rock-salt PbSe in Fm-3m, W on Pb's site | r2SCAN+rVV10 | distance between W and its nearest neighbor Se in the +4 charge state 2.53 Å | distance of the W atom from the lattice site, charge +4 0.02 Å | distance between W and its nearest neighbor Se in the +3 charge state 2.58 Å | distance of the W atom from the lattice site, charge +3 0.06 Å | distance between W and its nearest neighbor Se in the +2 charge state 2.61 Å | distance of the W atom from the lattice site, charge +2 0.05 Å